First-principles data

Compound & Symmetry & Theory & Remark & Formation energy [eV/atom] \\
\hline
K2CuAgHf2S6 & Amm2, #38 & AM05 & doubtful: it includes the strain energy of another functional's geometry & -1.2 \\
Zr2Au4Cd3 & P-3m1, #164 & PBEsol & - & -0.4 \\
GaB3N4 & Imm2 & PET-MAD-S 1.6+D3(BJ) (machine-learned potential) & - & -0.7 \\
Ca3Hf2Se7 & I4/mmm & PBEsol & - & -1.4 \\
TiCrAlC & P-3m1 & optB88-vdW & doubtful: it includes the strain energy of another functional's geometry & -0.5 \\
YIn2Hf3C5N & P1, #1 & PET-OMAD-S (machine-learned potential) & - & -0.2 \\
HgSnS2 & Amm2, #38 & MACE-MPA-0 (machine-learned potential) & doubtful: it includes the strain energy of another functional's geometry & -0.1 \\
InZrCu4 & F-43m, #216 & r²SCAN & - & -0.2 \\